GeSb2S2Te2, neutral S on the Te site (next to 3 Sb) in a sheet, 28-atom supercell; HSE06@PBE (remark: doubtful); electron affinity 5.01 eV
(001)-oriented Nb2TaCN2 surface (Immm, #71), slab thickness = 14.0 Å; DFT (r2SCAN); density of states within about 0.2 eV of the Fermi level 0.433 states/eV per atom
WSTe (R3m), sheet, 1 layer; DFT (r2SCAN) (remark: doubtful); electron affinity 4.50 eV
GeSi2N4 (Pm, #6), In atom occupying a Si lattice site (site 3 of 4), on 1 of 8 sublattice sites; DFT-PBE; lattice constant a 7.951 Å; lattice constant b 3.036 Å; lattice constant c 7.975 Å; mean distance from the doped site to its 4 nearest neighbours 2.041 Å; change in volume per atom 5.053 %
(11-20)-oriented 1T-NiTe2 surface, slab thickness = 5.8 Å; DFT-PBE; surface energy 0.53 J/m²
TiO2 (P3121), (10-11) surface, 3.9 Å film; DFT-PBE; surface energy 0.53 J/m²; vs observed: TiO2 (rutile, P42/mnm): mean surface energy = 2.2 J/m² (surface enthalpy)
Hf2TiCN2 (I4/mmm), (001) surface, 20.6 Å film; DFT-PBE; mean distance to the nearest neighbour 2.200 Å; distance between the film's outermost nuclei 18.28 Å; shortest distance between two atoms 2.120 Å
WCu2S2Se2 (Fmm2, #42), isolated sheet, 2L; DFT-PBE (remark: doubtful); electron affinity 3.74 eV
ordered TaAs0.75P0.25 (C2, #5); DFT-PBEsol; energy of mixing from TaAs and TaP in the I41md structure 10.84 meV/atom
(100)-oriented BiLaOSe2 surface (P4/nmm, #129), slab thickness = 8.2 Å; HSE06@PBE; calculated smallest direct gap 1.517 eV
(110)-oriented ordered Sn0.5Ge0.5 surface (F-43m, #216), hydrogen-terminated film, 6.5 Å thick; PBE+SOC; electron affinity 3.64 eV
ordered In0.5Al0.5Se, isolated sheet; DFT (r2SCAN); highest zone-centre vibration of the computed cell 380.6 cm⁻¹
(11-20)-oriented ordered Sc0.25In0.25Al0.5N surface (P3m1, #156), slab thickness = 6.6 Å; DFT-PBE; ionization energy 4.82 eV
wurtzite GaN (P63mc, #186), neutral native Ga interstitial, biaxially strained by +1% in the (0001) plane, cell of 36 atoms; DFT-PBEsol; largest shift of a host atom 0.816 Å
(010)-oriented InTe surface (C2/m, #12), slab thickness = 8.8 Å; DFT-PBEsol; mean distance to the nearest neighbour 2.837 Å; distance between the film's outermost nuclei 9.838 Å; shortest distance between two atoms 2.814 Å
ordered In0.5Ga0.5Se, isolated sheet; DFT (r2SCAN); formation energy -0.66 eV per atom
Al3Ni2Rh (C2/m, #12); MACE-MPA-0 (machine-learned potential); bulk modulus 177 GPa
ordered SnS1.5Se0.5 (Pmc21, #26), I atom occupying a Se lattice site, on 1 of 4 sublattice sites; PBE+D3(BJ) (remark: doubtful); substitution energy -0.02 eV
Cd2MgCu3P4 (P-42m, #111); DFT-PBEsol; density of states within about 0.4 eV of the Fermi level 0.457 states/eV per atom
RuCoZnGe (F-43m); DFT-PBE; mean Fermi velocity 5.418 10⁵ m/s
ordered Mg0.5Zn0.5F2 (I41md, #109); DFT-PBEsol; bulk modulus 107 GPa
Hf4S5Se2Te (Cm); DFT-PBE; formation energy -1.40 eV per atom
Cr, (111)-cut slab, approximately 7 Å thick; DFT (r2SCAN); work function 4.23 eV
(111)-oriented L12 GaFe3 surface, slab thickness = 6.2 Å; DFT-PBE; density of states within about 0.2 eV of the Fermi level 1.071 states/eV per atom; spin polarisation near the Fermi level -62.44 %; largest spin moment on one atom 2.533 μB
(11-20)-oriented NbSiC2 surface (R3m, #160), slab thickness = 4.8 Å; r²SCAN+rVV10; density of states within about 0.2 eV of the Fermi level 0.237 states/eV per atom
InAs, (110)-cut slab, approximately 9 Å thick; DFT-PBEsol; calculated smallest direct gap 0.835 eV
ordered Ga0.5Al0.5As0.5Sb0.5 (Pmm2, #25), Pb atom occupying a Ga lattice site, on 1 of 8 sublattice sites; PBE+D3 (remark: doubtful: it includes the strain energy of another functional's geometry); substitution energy 1.17 eV
Ge2Sc2S5 (P-3m1, #164), isolated sheet, 2L; rev-vdW-DF2; electron affinity 5.23 eV
Pb2TeS (R-3m), (11-20) surface, 8.9 Å film; HSE06@PBE; calculated band gap 1.77 eV
(10-10)-oriented 2H-NbLiS2 surface (P63/mmc, #194), slab thickness = 11.5 Å; DFT-PBE (remark: doubtful: so small a gap may close between the k-points); calculated band gap 0.03 eV
As2Se3 (C2/m); PBEsol+D3; calculated smallest direct gap 0.540 eV; vs observed: As2Se3 (phase not stated): smallest direct gap = 2.2 eV (single crystal, optical absorption and photoconduction)
In4Sb3As (P-43m), Sn substituting for In, 1 in 16; PBE+rVV10L (remark: doubtful: it includes the strain energy of another functional's geometry); substitution energy 0.31 eV